{"compound": "H⁺ release from [Bi(C2H3O2)(H2O)6]²⁺ yielding [Bi(C2H3O2)(OH)(H2O)4]⁺ + H2O in water", "system": "ligand, in any protonation state: acetate", "method": "LC-ωPBE-D3(BJ)/SMD//B3LYP-D4 with no outer waters and a literature proton hydration energy", "remark": "the same calculation in ωB97M-V/SMD missed its lab check; the method's mean absolute error on like measurements is 4.1 log units", "acid dissociation constant (pKa) at 25 °C": 0.7}
{"compound": "clean Ru(0001) surface", "system": "band of the W-Cl stretch of Cl bonded to Ru and W (mixed with the Ru-Cl stretch of Cl bonded to Ru and W; one mode per cell) at the reacting site after the step WCl5 → WCl4* + Cl*, cell area 1.0 nm²", "method": "PBEsol", "remark": "other bonds also changed, which the equation doesn't show; the product may have lower forms", "mean length of the bonds involved in the stretch [Å]": 2.356}
{"compound": "Al3 Ni2", "space_group": "P-3m1", "system": "D5₁₃ lattice, pulled along [2-1-10], other five stress components held at zero", "method": "r²SCAN", "remark": "past the first instability in r2SCAN", "length of the most stretched Ni–Al bond at 17.5% tensile strain [Å]": 2.793, "length of the most stretched Ni–Al bond at 20% tensile strain [Å]": 2.839, "length of the most stretched Ni–Al bond at 22.5% tensile strain [Å]": 2.886, "length of the most stretched Ni–Al bond at 25% tensile strain [Å]": 2.935, "length of the most stretched Ni–Al bond at 27.5% tensile strain [Å]": 2.982}
{"compound": "monoclinic HfO2", "space_group": "P21/c", "system": "Ta on Hf's site next to Zr on Hf's site, charge 0, spin 1/2, about C1 symmetry", "method": "r²SCAN on HSE06 geometries", "total spin-up minus spin-down population of the Hf atoms [electrons]": 0.08, "total spin-up minus spin-down population of the O atoms [electrons]": 0.26, "total spin-up minus spin-down population of the Ta atoms [electrons]": 0.64, "total spin-up minus spin-down population of the Zr atoms [electrons]": 0.03}
{"compound": "hydroxylated m-ZrO2(-111) at a bridging OH coverage of 4.5 nm⁻²", "system": "surface Zr atom (bonded to 6 O and H, and to C of the adsorbate; 1.3 Å below the adsorbate-free surface's top heavy atom) beside intact adsorbed InMe3, adsorption density 0.75 nm⁻²", "method": "PBEsol ΔSCF on r²SCAN+rVV10 geometries", "remark": "its lab check passed, but had no case like this; its calibration, in a metal, may not carry over; a bond of the surface opens; less sure for a transition metal in a compound", "Zr 3d5/2 BE (vs. E_vac of the adsorbate-free surface, one-point calibration to experiment) [eV]": 186.06}
{"compound": "Al1 Sc1", "space_group": "Pm-3m", "system": "S bound to the Sc vacancy, S coordination: 7 Sc + 3 Al, one Al shifted from Al site to Sc site, includes vacancy creation, S source: H2S (H2 evolved), reference for removed Sc: pure element", "method": "r²SCAN+rVV10 on rescaled r²SCAN geometries", "remark": "not checked against measurements", "solution energy without ZPE correction [eV]": 0.34, "energy of dissolution (r2SCAN ZPVE included) [eV]": 0.24}
{"compound": "amorphous indium-zinc oxide (2:1 In:Zn)", "system": "O atom (bonded to 3 In and 1 Zn; 3.06 Å from the defect) at interstitial H (charge -1; as H on metal; nearest metals In at 1.9 Å, In at 2.0 Å, In at 2.2 Å, In at 3.0 Å and Zn at 3.3 Å)", "method": "r²SCAN", "remark": "such values missed their lab check; a learned potential made the glass; usually not the lowest form at this charge; includes a lasting rearrangement of the glass; the sign means little, as η is near 1", "¹⁷O C_Q [MHz]": -3.06, "asymmetry ηQ of the quadrupole coupling tensor": 0.92}
{"compound": "Ru1 Si1", "space_group": "Pm-3m", "system": "Ni diffusing by the vacancy mechanism, Ru-site substitutional–vacancy pair, vacancy also on the Ru site", "method": "r²SCAN", "Bader atomic charge of nickel in the transition-state configuration [e]": -0.36, "magnetic moment of Ni at the transition state [μ_B]": 0, "relaxation volume at the saddle point [Å^3]": 0.3, "nearest nickel-silicon distance at the transition state [Å]": 2.39, "nearest nickel-ruthenium distance at the transition state [Å]": 2.77}
{"compound": "(101)-oriented α-cristobalite SiO2 with a single-silanol surface concentration of 4.9 × 10¹⁴ cm⁻²", "system": "surface O atom (bonded to Si, and to In of the adsorbate; accepting an H bond from O; 0.4 Å below the adsorbate-free surface's top heavy atom) beside the adsorbed product of the step O-InEt2* + O3 → O-InEt(OOOEt)* (earlier: InEt3 binds at O-H and loses Et as C2H6), adsorption density 0.61 nm⁻²", "method": "r²SCAN on r²SCAN+rVV10 geometries", "remark": "the product may have lower forms", "Bader effective charge of oxygen in the ground state [e]": -1.50, "final-state partial charge on O from Bader analysis, including the charge of the core hole [e]": -0.86}
{"compound": "(K,Ta)-substituted perovskite BaTiO3 with 2 K_Ba and 2 Ta_Ti in a 8-f.u. cell", "system": "one SQS supercell relaxed to zero stress, Cm symmetry", "method": "r²SCAN+rVV10", "remark": "not checked against measurements", "mean bond distance around Ta [Å]": 1.992, "shortest nearest-neighbour bond length at Ta sites [Å]": 1.971, "Ta-site ECoN": 6, "largest tantalum shift from the ideal position [Å]": 0.05, "largest oxygen shift from the ideal position [Å]": 0.06}
{"compound": "O dangling bond (backed by one Si) with added F near the interface of SiO2 on the polar faces of 4H-SiC", "system": "3.3 Å from interface 1 on the amorphous SiO2 side, Si-face (0001) 4H-SiC/SiO2 interface", "method": "HISS", "remark": "one site in one model; a lower structure may be missing; the passivant doesn't stay bonded at the defect; the defect moves or rebonds away from this site; its depth differs with its charge; the same calculation in HSE06 missed its lab check", "thermodynamic charge-state transition energy (+1/-1) measured from the valence band top of 4H-SiC [eV]": 1.71, "thermodynamic charge-state transition energy (-1/-2) measured from the valence band top of 4H-SiC [eV]": 3.49}
{"compound": "monoclinic P21/c Hf0.5Zr0.5O2", "system": "Hf16Zr16O64 SQS supercell, one configuration, matched to the polar phase's (011) plane at 0% biaxial strain, own lowest-energy orientation", "method": "PBEsol", "remark": "not checked against measurements", "film energy relative to the polar orthorhombic phase (Pca2_1) film [meV per formula unit]": 51.0}
{"compound": "polar orthorhombic (Pca21) ZrO2 with Si on 3.12% of the cation sites and Ti on 3.12% of the cation sites", "system": "unstressed, one Zr30SiTiO64 SQS, +P to −P along the lowest unconstrained path located, 32 f.u. switched", "method": "r²SCAN+rVV10", "remark": "not checked against measurements; the polar phase is strongly distorted", "polarization reversal barrier [meV per formula unit]": 0.2}
{"compound": "gas-phase dissociative ionization e⁻ + CH2NMe2 → NMe2⁺ (rearranged) + CH2 + 2 e⁻", "system": "parent molecule: dimethylaminomethyl radical", "method": "r²SCAN-D4//ωB97X-D3(BJ)", "remark": "not checked against measurements", "reaction threshold energy from thermochemistry at 0 K [eV]": 9.81}
{"compound": "cubic Y2O3", "system": "Ge_Y–O_i pair, charge 0, spin 1/2, on the Y site with 6 O at a mean 2.28 Å, about C1 symmetry, nucleus: Ge with 4 O at 1.75 to 1.81 Å, part of the defect, 3.83 Å from the atom with the most spin", "method": "PBEsol on HSE06 geometries", "remark": "this charge is never the stable one", "e²qQ/h of ⁷³Ge [MHz]": 27.3, "N↑ − N↓ in the atom's Voronoi cell [electrons]": 0.012}
{"compound": "the gas-phase silylation MoF5 + SiHCl3 → Mo(SiCl3)F4 + HF", "method": "ωB97M-V//ωB97X-D3(BJ) (ωB97X-V for some structures)", "ratio of the Eckart tunneling-corrected to the uncorrected rate constant for the highest TS at 100 °C": 2, "ratio of the Eckart tunneling-corrected to the uncorrected rate constant for the highest TS at 200 °C": 1.5, "ratio of the Eckart tunneling-corrected to the uncorrected rate constant for the highest TS at 300 °C": 1.3, "ratio of the Eckart tunneling-corrected to the uncorrected rate constant for the highest TS at 400 °C": 1.2}
{"compound": "B4 ZnO", "system": "Mg_Zn–Sn_Zn pair, charge +1, spin 1/2, about Cs symmetry, nucleus: Zn with 4 O at 1.94 to 2.04 Å, 3.31 Å from the atom with the most spin, mean of 2 alike", "method": "DD-PBE0 on HSE06 geometries", "remark": "probably depends on the cell's size; the isotropic part lacks core polarization", "a_iso(⁶⁷Zn) [MHz]": 18.4, "⁶⁷Zn dipolar hyperfine coupling T (A∥ = a_iso + 2T) [MHz]": 0.26}
{"compound": "3/4-ML Cl-covered GaN(0001) (ML = one Cl per top Ga)", "system": "reaction Ga(CH3)* + Cl* + CH4(g) → Ga(CH3)2* + HCl(g) at a top Ga atom (originally bonded to 3 N and 2 Cl), 1.05 nm² surface cell", "method": "RPBE//r²SCAN+rVV10", "remark": "not checked against measurements; a state may be metastable; the polar slab has an unscreened field", "reaction energy of the ligand's uptake [eV]": 3.13}
{"compound": "atomic selenium (one atom) on freestanding 1L 1H-WS2 with one vacancy in the top S sublayer", "method": "HSE06-D3(BJ) on r²SCAN+rVV10 geometries", "remark": "r2SCAN+rVV10 missed the one such barrier measured; bonds of the sheet break open; the guest pulls one of the sheet's atoms from its place; partly strain, at r2SCAN+rVV10's lattice constant", "ETS for crossing the sheet vs an adatom on the pristine sheet [eV]": 4.23}
{"compound": "amorphous indium gallium zinc oxide with an atomic ratio of In:Ga:Zn = 5:1:6", "system": "O atom (bonded to 4 Zn; 3.17 Å from the defect) at an O vacancy holding one H (charge -1; as H on metal; the missing O was bonded to 2 In and 2 Zn; nearest metals Zn at 1.8 Å, In at 1.9 Å, In at 1.9 Å, Zn at 2.5 Å and Zn at 3.1 Å)", "method": "r²SCAN", "remark": "not checked against measurements; a learned potential made the glass; the structure isn't a minimum in HSE06; metals trap two of the electrons, and in HSE06 such forms are almost never as stable as charge +1; without the cell's charged background, about 0.2 eV higher per unit of positive charge; with the core hole its sign may differ", "initial-state O 1s core-level shift (CLS) from the mean O binding energy in the defect-free film [eV]": 0.09, "initial-state O 1s core-level binding energy shift relative to the same atom in the defect-free structure [eV]": 0.10}
{"compound": "Al", "space_group": "Fm-3m", "system": "Mo_Al-H_i pair, 108-site cell, d_pair = 1.75 Å, 4 host neighbors in common, CN(H–Al) = 5", "method": "RPBE on rescaled r²SCAN geometries", "remark": "not checked against measurements", "binding energy of the complex (positive if association is favoured) [eV]": 0.204}
{"compound": "the reaction CHCHCCH(O)CH2CH2CCH* + O* → CHCHCCH(O)CH2CH2CC* + OH* on Rh(100)", "method": "optB88-vdW//rev-vdW-DF2", "remark": "not checked against measurements", "ΔE_rxn (species adsorbed separately) [eV]": -0.02}
{"compound": "gaseous AlCl2(SMe)", "system": "name: dichloro(methanethiolato)aluminium", "method": "binary-encounter-Bethe (BEB) theory on G0W0 levels//ωB97X-D3(BJ)", "remark": "not checked against measurements", "total ionisation cross section σ_ion for 10 eV electrons [Å²]": 0.0100, "total ionisation cross section σ_ion for 12 eV electrons [Å²]": 0.472, "total ionisation cross section σ_ion for 15 eV electrons [Å²]": 2.51, "total ionisation cross section σ_ion for 20 eV electrons [Å²]": 6.62, "total ionisation cross section σ_ion for 30 eV electrons [Å²]": 12.0, "total ionisation cross section σ_ion for 50 eV electrons [Å²]": 15.8}
{"compound": "amorphous indium gallium zinc oxide with an atomic ratio of In:Ga:Zn = 1:2:1", "system": "O atom (bonded to 1 In, 2 Ga and 1 Zn; 2.83 Å from the defect) at interstitial H (charge -1; as H on metal; nearest metals Ga at 1.5 Å, Zn at 2.3 Å, Ga at 3.1 Å, Ga at 3.2 Å and Ga at 3.2 Å)", "method": "r²SCAN", "remark": "not checked against measurements; a learned potential made the glass; usually not the lowest form at this charge; without the cell's charged background, about 0.2 eV higher per unit of positive charge; with the core hole its sign may differ", "initial-state O 1s core-level shift (CLS) from the mean O binding energy in the defect-free film [eV]": 0.69, "initial-state O 1s core-level binding energy shift relative to the same atom in the defect-free structure [eV]": 0.07}
{"compound": "CdTe (F-43m) with Cu on 3.12% of the Cd sites (4.5×10²⁰ cm⁻³)", "system": "periodic array of neutral dopants, at the undoped r2SCAN+rVV10 lattice, no spin-orbit coupling", "method": "LAK on r²SCAN geometries", "remark": "not checked against measurements", "valence band maximum relative to the Fermi level [eV]": 0.096, "EC − EF [eV]": 1.392}
{"compound": "β-Si3N4(10-10) with surface group densities of 4.5 nm⁻² for NH2 and 4.5 nm⁻² for NH", "system": "etch step (*N)3SiF + HF(g) + NH3(g) → (*N)2SiF2 + *NH + NH3(g) (HF breaking the Si-N back bond, with NH3 as the proton's relay), 1.32 nm² surface cell", "method": "rev-vdW-DF2//r²SCAN+rVV10", "remark": "not checked against measurements", "co-adsorption energy of the two reactant molecules (negative if bound) [eV]": -1.43, "ΔE (separated reactants → separated products) [eV]": -0.30, "E(separated products) − E(separated reactants) at the best site found [eV]": -0.61, "relative energy of the adsorbed product state (separated reactants = 0) [eV]": -0.73}
{"compound": "amorphous In-Ga-Zn oxide (In:Ga:Zn = 2:3:1)", "system": "In atom (with a share of the trapped electrons; neighbours O at 2.09, 2.24 and 2.26 Å; nearest metal Zn at 2.54 Å; 1.81 Å from the defect) at an O vacancy (charge 0; the missing O was bonded to 2 In, 1 Ga and 1 Zn; nearest metals Zn at 1.4 Å, In at 1.8 Å, In at 2.3 Å, Ga at 2.7 Å and Ga at 3.8 Å)", "method": "r²SCAN", "remark": "a learned potential made the glass", "increase in s-electron count within the atomic sphere relative to the same atom without the defect": 0.21}
{"compound": "amorphous indium-gallium oxide (1:5 In:Ga)", "system": "Ga atom (bonded to 5 O; to 4 O without the defect; 3.47 Å from the defect) at interstitial H (charge -1; as a hydroxyl; nearest metals Ga at 2.3 Å, Ga at 2.5 Å, Ga at 2.6 Å, Ga at 2.7 Å and Ga at 2.9 Å)", "method": "r²SCAN", "remark": "such values missed their lab check; a learned potential made the glass; metals trap two of the electrons, and in HSE06 such forms are almost never as stable as charge +1; includes a lasting rearrangement of the glass", "⁷¹Ga quadrupole coupling constant (C_Q) [MHz]": -3.7, "asymmetry ηQ of the quadrupole coupling tensor": 0.54}
{"compound": "the gas-phase reaction Ru(cyclo[CHCHCHCHN])(EtCp) + Si(NH2)4 → Ru(cyclo[CHCHCHCHN])(NHSi(NH2)3) + EtCpH", "system": "second reactant: a molecular model of an amino group; surface modeled: silicon nitride; EtCpH: 1-ethylcyclopentadiene", "method": "transition-state theory with Eckart tunneling on ωB97M-V//ωB97X-D3(BJ)", "remark": "not checked against measurements; another of the model's groups binds in the highest saddle, which may lie too low", "log₁₀ of the second-order rate constant (cm³ molecule⁻¹ s⁻¹) in the infinite-pressure limit at 100 °C": -43.1, "log₁₀ of the second-order rate constant (cm³ molecule⁻¹ s⁻¹) in the infinite-pressure limit at 200 °C": -37.4, "log₁₀ of the second-order rate constant (cm³ molecule⁻¹ s⁻¹) in the infinite-pressure limit at 300 °C": -33.7, "log₁₀ of the second-order rate constant (cm³ molecule⁻¹ s⁻¹) in the infinite-pressure limit at 400 °C": -31.0}
{"compound": "GeSe2 in non-crystalline form", "system": "one HCl molecule, site of lowest insertion energy in one supercell, nearest atom of the unperturbed glass 3.51 Å from its center, tightest contact H–Se 2.40 Å, thermal motion neglected", "method": "r²SCAN+rVV10", "remark": "a learned potential made the glass", "highest harmonic frequency of the guest (host atoms fixed) [cm^-1]": 2480, "rigid-host harmonic frequency ω of guest mode 2 (in descending order of frequency) [cm^-1]": 440, "guest harm. vib. freq. (3rd highest, glass fixed) [cm^-1]": 420, "guest harm. vib. freq. (4th highest, glass fixed) [cm^-1]": 90, "guest harm. vib. freq. (5th highest, glass fixed) [cm^-1]": 70, "guest harm. vib. freq. (6th highest, glass fixed) [cm^-1]": 60}
{"compound": "Al vacancy near the interface of a SiO2 layer on the polar faces of Al0.25Ga0.75N", "system": "d = 3.1 Å from interface 1 on the Al0.25Ga0.75N side, metal-polar Al0.25Ga0.75N (0001) contacting SiO2, 4×N coordination", "method": "TASK", "remark": "one site in one model; a broken-symmetry spin state; the same calculation in HSE06 missed its lab check", "effective electron correlation energy, U_eff, of the defect in charge state 0 [eV]": 0.25}
{"compound": "amorphous indium gallium zinc oxide with an atomic ratio of In:Ga:Zn = 1:4:1", "system": "O atom (bonded to 1 In and 2 Ga; to 2 In and 1 Ga without the defect; 2.58 Å from the defect) at an O vacancy holding two H (charge 0; as two H on metals; the missing O was bonded to 3 Ga; nearest metals Ga at 2.1 Å, Ga at 2.3 Å, Ga at 2.9 Å, Zn at 3.0 Å and Ga at 3.2 Å)", "method": "HSE06 on r²SCAN geometries", "remark": "such values missed their lab check; a learned potential made the glass; includes a lasting rearrangement of the glass", "¹⁷O C_Q [MHz]": 3.58}